## KRbSrCd2S4 (Cm)
r2SCAN results
static k value: 10